AlAsIn5NSb4 in Pm by PBEsol (remark: doubtful: it includes the strain energy of another functional's geometry) => energy of formation 0.02 eV/atom
O3S3Y4 in Pnc2 by r2SCAN => energy of formation -2.96 eV/atom
S4Ta in P4/mcc by r2SCAN => energy of formation -0.63 eV/atom
AlGa3N4 in Pm-3m by r2SCAN => energy of formation -0.48 eV/atom
Fe3Ni3Pt2 in P-4m2 by MACE-MPA-0 (machine-learned potential) => energy of formation -0.15 eV/atom
HfO8Si3 in Immm by PBEsol => energy of formation -2.76 eV/atom
Cd4Hg2Mg3S12Zn3 in P31m by PBEsol => energy of formation -0.77 eV/atom
AlGaNP in P3m1 by MS2 (remark: doubtful: it includes the strain energy of another functional's geometry) => energy of formation -0.56 eV/atom
MoS2Te2W in Cm by LDA (remark: doubtful: it includes the strain energy of another functional's geometry) => energy of formation -0.57 eV/atom
In2GaN3 in Cmc21 by r²SCAN+rVV10 => energy of formation -0.30 eV/atom
FePS3, sheet by MACE-MPA-0 (machine-learned potential) => energy of formation -0.24 eV/atom
MoS6TiW in Cm by PBE+D3(BJ) => energy of formation -1.05 eV/atom
1T-HfS2 by LDA (remark: doubtful: it includes the strain energy of another functional's geometry) => energy of formation -1.70 eV/atom
brookite O2Ti by r2SCAN (remark: doubtful: it includes the strain energy of another functional's geometry) => energy of formation -3.37 eV/atom; vs observed: formation enthalpy -941.8 kJ/mol (brookite, 298 K)
rock-salt YSb in Fm-3m by PBEsol => energy of formation -1.20 eV/atom; vs observed: formation enthalpy -50 kcal/mol (NaCl type)
Ga2In2PSb3 in Fmm2 by PET-MAD-S 1.6 (machine-learned potential) => energy of formation -0.24 eV/atom